First-principles data

Formula & Space group & System & Method & Remark & Principal ²⁷Al hyperfine value (smallest in size) [MHz] & Principal ²⁷Al hyperfine value (middle in size) [MHz] & Principal ²⁷Al hyperfine value (largest in size) [MHz] \\
\hline
alpha-Al$_{2}$O$_{3}$ & - & F incorporated on the O sublattice adjacent to Zr incorporated on the Al sublattice (F$_\text{O}$–Zr$_\text{Al}$), charge +1, spin 1/2, about C1 symmetry, nucleus: Al with 5 O at 1.76 to 2.00 Å, 2.9 Å from the atom with the most spin & HSE06 & the isotropic part lacks core polarization & 7.63 & 8.39 & 19.7 \\
wurtzite AlN & P63mc & Mo on Al's site, charge -1, spin 2, about C1 symmetry, nucleus: Al with 4 N at 1.82 to 1.90 Å, 3.19 Å from the atom with the most spin & HSE06 & the isotropic part lacks core polarization & 5.98 & 7.04 & 7.85 \\